{"formula": "MoO2Cl2", "sg": "R32", "xc": "HSE06 hybrid DFT", "calculated least direct gap [eV]": 3.47, "calculated band gap with spin-orbit coupling [eV]": 3.39}